Computed values

Calculations on MoCl₄⁻ formation by electron attachment to gas-phase MoFCl₄ with loss of a neutral fluorine atom with CCSD(T)//ωB97X-D3(BJ) (remark: not checked against measurements; some of this molecule's thresholds have a large triples correction) yield a reaction threshold energy from thermochemistry at 0 K of 0.49 eV.